Computed values

Crystal & System & Method & Remark & Outward kinetic energy of the emitted germanium atom far from the surface, estimated for a recoil of 8.068 eV [eV] & Outward kinetic energy of the emitted germanium atom far from the surface, estimated for a recoil of 8.512 eV [eV] \\
\hline
Si$_{0.5}$Ge$_{0.5}$(100) with each dimer's Si capped by OH and its Ge by H, in an anti-aligned (alternating-side) pattern along the row & recoil ejection of GeH from the surface, kick along the outward normal to the group GeH as a whole, which has 2 Ge-Ge and 1 Ge-Si bonds to the surface and whose Ge lies 2.09 Å below the highest atom, 1.22 nm² cell at 0 K & r2SCAN molecular dynamics & not checked against measurements & 0.61 & 0.81 \\